## bare AlN(10-10), C atom (bonded to 3 H and Pt; C-Pt 2.07 Å) of adsorbed Pt(MeCp)Me3 (with a ligand detached from its metal), coverage 1.08 per nm²
r2SCAN ΔSCF on r2SCAN+rVV10 geometries results
remark: not checked against measurements; partly dissociated, with a bond stretched by over 18%
core-level C 1s binding-energy shift (relative to C bonded to 3 H and Pt in gaseous Pt(MeCp)Me3): 0.71 eV
initial-state part of the C 1s shift (relative to C bonded to 3 H and Pt in gaseous Pt(MeCp)Me3): 2.16 eV
final-state (screening) part of the C 1s shift (relative to C bonded to 3 H and Pt in gaseous Pt(MeCp)Me3): -1.45 eV

## bare θ-TaN(0001), ending in Ta, C atom (in C2H6Si; bonded to 3 H and Si, and to Ta of the surface) of reacted SiMe3Cl (split into C2H6Si (on Ta), CH3 (on Ta) and Cl (on Ta)), coverage 1.12 per nm²
PBEsol ΔSCF on r2SCAN+rVV10 geometries results
remark: not checked against measurements; the surface is metastable, as it has a lower form; other products may be lower
work-function-corrected C 1s BE shift (adsorbate-free surface Φ added) relative to C bonded to 3 H and Si in gas-phase TMSCl: -1.13 eV

## clean Cu$_2$O(111), C atom (in C8H21N2Si; bonded to 3 H and C; one of 4 alike) of reacted SiH2(NEt2)2 (split into C8H21N2Si (on Cu and O) and H (on Cu)), coverage 0.81 per nm²
HSE06 ΔSCF on r2SCAN+rVV10 geometries results
remark: not checked against measurements; another termination may be more stable; the surface is metastable, as it has a lower form; includes a rearrangement of the slab; other products may be lower
core-level C 1s binding-energy shift relative to C bonded to 3 H and C in gaseous SiH2(NEt2)2: 0.42 eV

## hydroxylated monoclinic ZrO$_2$($\bar{1}$11) slab carrying 2.3 terminal OH groups, 2.3 bridging OH groups and 2.3 H$_2$O molecules per square nanometer of surface, C atom (in C2H5Zn; bonded to 3 H and C) of the adsorbed product of the step O-H* + ZnEt2 → O-ZnEt* + C2H6, coverage 0.75 per nm²
PBEsol ΔSCF on r2SCAN+rVV10 geometries results
remark: not checked against measurements; the product may have lower forms
C 1s XPS binding-energy shift relative to C bonded to 3 H and C in gaseous diethylzinc (DEZ): -1.00 eV

## OH-terminated m-HfO$_2$($\bar{1}$11) (terminal OH: 2.3 nm⁻², bridging OH: 2.3 nm⁻²), C atom (bonded to 3 H and Si; one of 3 alike) of intact adsorbed SiMe3(OH), coverage 0.76 per nm²
PBEsol ΔSCF on r2SCAN+rVV10 geometries results
remark: not checked against measurements
core-level C 1s binding-energy shift (relative to C bonded to 3 H and Si in gaseous SiMe3(OH)): -0.53 eV

## α-cristobalite SiO2(101) with 4.9 F per nm², C atom (in C2H6N; bonded to 3 H and N; one of 2 alike) of reacted ZrCp(NMe2)3 (split into C9H17FN2Zr (with F from the slab, with no bond to the surface) and C2H6N (on Si)), coverage 0.61 per nm²
PBEsol ΔSCF on r2SCAN+rVV10 geometries results
remark: not checked against measurements; other products may be lower
C 1s CLS w.r.t. C coordinated to 3 H and 1 N in the free CpZr(NMe2)3 molecule: 0.36 eV

## zinc-blende GaAs (F-43m), C on As's site next to Sn on Ga's site, charge 0, atom: C with 3 Ga at 2.06 Å and 1 Sn at 2.21 Å, part of the defect
HSE06 ΔSCF on r2SCAN geometries results
remark: such values missed their lab check; one k-point can split like atoms by about 0.3 eV
C 1s core-level shift with respect to C_As in the -1 charge state: 0.53 eV

## 4H-SiC (11$\bar{2}$0), clean, C atom (in C2H5S; bonded to 3 H and C) of reacted EtSH (split into C2H5S (on Si) and H (on C)), coverage 0.93 per nm²
r2SCAN ΔSCF on r2SCAN+rVV10 geometries results
remark: not checked against measurements; other products may be lower
C 1s core-electron binding energy shift (ΔCEBE) from C bonded to 3 H and C in an isolated EtSH molecule: -1.06 eV
initial-state part of the C 1s shift (relative to C bonded to 3 H and C in gaseous EtSH): 0.37 eV
final-state (screening) part of the C 1s shift (relative to C bonded to 3 H and C in gaseous EtSH): -1.43 eV

## cubic InP (F$\bar{4}$3m), defect pair of the P vacancy and a C atom occupying a P lattice site, charge +2, atom: C with 4 In at 2.17 to 2.27 Å, part of the defect
PBEsol ΔSCF on r2SCAN geometries results
remark: such values missed their lab check; one k-point can split like atoms by about 0.3 eV
C 1s core-level shift with respect to C_P in the -1 charge state: 0.78 eV

## bare zinc-blende ZnS(110), C atom (bonded to 3 H and Si; one of 3 alike) of intact adsorbed SiMe3Cl, coverage 0.82 per nm²
PBEsol ΔSCF on r2SCAN+rVV10 geometries results
remark: not checked against measurements
C 1s XPS chemical shift vs. C bonded to 3 H and one Si in gas-phase TMCS: -0.09 eV

## (0001) face of beta-Si$_3$N$_4$ bearing 6.0 NH$_2$ and 6.0 NH species per square nanometre, C atom (in a molecule with no bond to the surface; bonded to 3 H and N; one of 8 alike) of intact adsorbed Sn(NMe2)4, coverage 0.67 per nm²
PBEsol ΔSCF on r2SCAN+rVV10 geometries results
remark: not checked against measurements
C 1s XPS peak shift in binding energy, referenced to the C site bonded to 3 H and N in the gas-phase TDMASn precursor: -0.53 eV

## clean p(2×2)-reconstructed Si$_{0.5}$Ge$_{0.5}$(100) surface with asymmetric dimers, C atom (bonded to 2 F and C, and to Ge of the surface) of intact adsorbed hexafluorobutadiene, coverage 0.82 per nm²
HSE06 ΔSCF on r2SCAN+rVV10 geometries results
remark: not checked against measurements; one random arrangement of the alloy
C 1s binding energy shift relative to C bonded to 2 F and C in gas-phase C$_4$F$_6$: -2.58 eV